We ran r2SCAN+U on the lanthanum actinium plutonium oxide La$_2$AcPuO$_8$ [P2/m] and found that its distance between the nearest plutonium and oxygen atoms is 1.93 angstrom, its distance between the nearest lanthanum and oxygen atoms is 2.35 angstrom and its distance between the nearest actinium and oxygen atoms is 2.47 angstrom.

We ran DFT-r2SCAN on AcAg2BSe4 [I222] and found that its distance between the nearest boron and selenium atoms is 2.07 angstrom, its distance between the nearest silver and selenium atoms is 2.61 angstrom and its distance between the nearest actinium and selenium atoms is 3.22 angstrom.